DFT results

Within HSE06-D3(BJ)//r²SCAN+rVV10, tetrakis(dimethylamido)hafnium adsorbed on a full inhibitor layer of ethanethiol (bound by EtSH + OH* → C2H5S* + H2O; 3.3 per nm²), less one molecule per cell, on non-crystalline HfO2 with 6.7 surface OH groups per square nanometer (surface cell area 1.19 nm²) (remark: not checked against measurements; one patch of a glass that a learned potential made) is found to have an energy change on adsorption of the intact molecule (negative if bound) of -1.46 eV.